Computed values

Task: estimate the DFT (r2SCAN) result for Ti₆V₂FePt₃N₃ (C2/m).
Answer: mean V–neighbor distance (2 nearest neighbors) 1.963 Å and mean Fe–neighbor distance (2 nearest neighbors) 1.891 Å